We ran PBEsol on HSE06 geometries on N on O's site next to N on O's site in hexagonal La2O3 in P-3m1 (charge -1, spin 1/2, on the O site with 6 La at a mean 2.73 Å and the O site with 4 La at a mean 2.39 Å, about Cs symmetry, nucleus: La with 6 O at 2.37 to 2.86 Å and 1 N at 2.39 Å, 5.08 Å from the atom with the most spin) (remark: this charge is never the stable one; the isotropic part lacks core polarization) and found that its isotropic HFCC for lanthanum-139 is 46.8 MHz and its ¹³⁹La dipolar hyperfine term A_dip (A∥ = A_iso + 2A_dip) is 5.14 MHz.